Simulation summary

monoclinic PbThI₅Br (Cc); r²SCAN; mean nearest-neighbour (NN) distance of iodine for a coordination number of 2 3.156 angstrom; mean nearest-neighbour (NN) distance of bromine for a coordination number of 2 2.995 angstrom
tetragonal ScYSb (P4/nmm); r2SCAN+SOC; volume per atom 25.6 Å3/atom
trigonal Mo₃TiS₄Se₄ (P3m1); r2SCAN+D3(BJ)-ATM (remark: doubtful: the average over energy may be far from the value at the Fermi level itself, and can even change the other way); density of electronic states g(E) within roughly 0.4 eV on either side of the Fermi level 0.117 states/eV per atom
trigonal NiSn₂F₆ (P3̄); PBEsol; reciprocal of the direction-averaged inverse hole effective mass 4.575 m0; G_VRH 16.64 GPa; E_Hill 40.42 GPa; elastic stiffness constant C11 80.12 GPa; elastic stiffness constant C12 29.37 GPa; elastic stiffness constant C13 6.18 GPa
La2PtSi2 (C2/m), neutral Pt vacancy, 30-atom cell, from the pure elements; PBEsol; defect formation enthalpy ΔHf 2.96 eV
monoclinic SbGaO₃ (Cm); r²SCAN (remark: doubtful); electron effective mass m* 0.42 m0
trigonal Mg₄SiGeO₈ (P3m1); PBEsol; calculated bandgap 3.91 eV
hexagonal GaCuZr (P6̄m2), neutral Ga-on-Zr antisite (site 2 of 2), 36-atom simulation cell; r²SCAN; mean outward relaxation of the nearest neighbours around the defect -0.025 angstrom; largest atomic shift in the host crystal 0.107 angstrom
tetragonal InPd₅AgSb (I4mm); PBEsol; volume per atom 16.3 Å3/atom
In3Sn3Se8 (R-3m), neutral He interstitial, 28-atom cell, from the pure elements; r2SCAN+D3(BJ) (remark: doubtful: it includes the strain energy of another functional's geometry); defect formation enthalpy ΔHf 0.19 eV
cubic Tl₃Ca(1 1 1) (Pm3̄m), 5.5 Å thick layer; r²SCAN (remark: doubtful); work function 3.66 eV
monoclinic Hf₆C₅O (C2/m); PBEsol; bulk modulus K 245 GPa